cubic GaAs, interstitial magnesium diffusion, path: the lowest for long-range travel, charge +2 | DFT-PBEsol | activation energy for migration 0.78 eV
amorphous SiO2 with 4.1 OH/nm², reaction O-H* + Si3H8 → O-SiH2(SiH3)* + SiH4, 1.45 nm² cell, gas at 10 Pa | transition-state theory on r2SCAN+rVV10 (remark: this method missed its lab check on sticking probabilities; one patch of a glass that a learned potential made; the slab has a lower form; with estimated vibrations) | log10(net TOF / s⁻¹) at 150 °C, without competing reactions -15.5 | log10(net TOF / s⁻¹) at 250 °C, without competing reactions -12.8 | log10(net TOF / s⁻¹) at 350 °C, without competing reactions -11.0 | log10(net TOF / s⁻¹) at 450 °C, without competing reactions -9.6
the aqueous cleavage of the Si-O bond of SiF3-OSi(OH)2F (a cluster model of SiO2) by HF with H3O⁺, 3 further explicit waters, etchant at 1 mol/L, its parts already together, associative path | PBE0-D3(BJ)/SMD//B3LYP-D4 (remark: this method missed its lab check; the change with temperature is unreliable) | log10 of the Eyring rate constant per bond (s⁻¹) at 80 °C and 1 M preassociated etchant 3.3
Ir (Fm-3m), Cl trapped at a vacancy, vacancies in equilibrium, under 1 bar of Cl2, if no compound forms | r2SCAN+rVV10 on rescaled r2SCAN geometries (remark: not checked against measurements) | log10 of the equilibrium concentration of dissolved Cl in atoms per host atom at 100 °C -61.7 | log10 of the equilibrium concentration of dissolved Cl in atoms per host atom at 400 °C -35.7 | log10 of the equilibrium concentration of dissolved Cl in atoms per host atom at 800 °C -23.6
gas-phase abstraction from SiH(CH3)3 by atomic hydrogen to form Si(CH3)3 and H2 | PW6B95-D3(BJ)//ωB97X-D3(BJ) | H(products) − H(reactants) at 298 K -42.1 kJ/mol
short-circuited Mo(110)/Hf0.5Zr0.5O2(001)/Mo(110) capacitor with a polar Pca2_1 film, 8 cation planes thick, ordered alloy, bcc Mo strained to fit the film, abrupt single-domain model, polarization counted from cubic fluorite, with 1/6 O added for each outermost cation at its top interface, polarized away from the top interface | RPBE on r2SCAN+rVV10 geometries (remark: not checked against measurements) | shift in the top-electrode electron injection barrier, referenced to the stoichiometric interface -0.16 eV
decomposition of chemisorbed or physisorbed CH3C(CH2)N to surface-bound CH2C(CH2)N and H on Ni/Si-terminated NiSi(111) | optB88-vdW//rev-vdW-DF2 (remark: the same calculation in rev-vdW-DF2 missed its lab check) | activation barrier relative to the adsorbed reactant 1.14 eV
interstitial H in amorphous In-Ga oxide (In:Ga = 2:1), 180-atom sample no. 1, Fermi level at the conduction band minimum, against ½H2 | HSE06 (relaxed in HSE06) (remark: a learned potential made the glass; the activation energy is too high, to judge by measurements) | sum of the lowest formation energy and the long-range migration barrier, charge +1 0.06 eV